crystal, symmetry, case, functional, remark, result
(010) AlB3N2P2 surface, Cm, 7.6 Å thin film, DFT (r2SCAN), -, EA 3.92 eV
SnGeSi2O8, Pm, -, DFT-PBE, -, formation enthalpy -1.88 eV atom⁻¹
LaSO, Cmce, "(110) surface, 8.0 Å film", HSE06@PBE, -, calculated minimum vertical band gap 3.159 eV
CSi2, P3m1, "(11-20) surface, 8.0 Å film", DFT (LDA), -, work function φ 4.77 eV
(001) Mg2ZnO3 surface, Immm, 18.2 Å thin film, rigid-ion Morse (force field), -, γ_surf 1.99 J/m2
(010) ordered Zr0.5Ti0.5Si surface, Pmn2_1, 13.4 Å thin film, DFT-PBE, doubtful: it includes the strain energy of another functional's geometry, γ_surf 2.44 J/m2
(100) Pb6S3SeTe2 surface, C2/m, 13.2 Å thin film, DFT (r2SCAN), -, ionization potential (IP) 4.85 eV
Cs6ZnSe4, P6_3mc, -, PET-OMat-S (machine-learned potential), -, mean atomic volume 42.5 Å³ per atom
ThPb, R-3m, "(11-20) surface, 8.7 Å film", DFT-PBEsol, -, γ_surf 1.05 J/m2
ordered Ta0.25Nb0.75P, C2, -, WC, doubtful: it includes the strain energy of another functional's geometry, formation enthalpy -1.08 eV atom⁻¹
Pb2GeSi9C12, P3m1, -, GFN1-xTB (tight binding), -, electron effective mass m* 0.50 m0
HfTiV2O8, Pm, -, DFT-PBEsol, -, unit-cell parameter a 5.850 Å; b lattice parameter 3.795 Å; lattice parameter c 8.966 Å; angle β between the conventional lattice vectors a and c 90.66 degrees